Simulation summary

HISS gives an O vacancy near the interface of m-HfO2(001) on a-SiO2 (defect depth 1.5 Å from interface 1, host m-HfO2) (remark: one site in one model; shallow levels aren't counted; the defect moves or rebonds away from this site; its rebonding leaves an atom further out short of a bond) a thermodynamically stable charge q with E_F at E_C of monoclinic HfO2 of -2 e.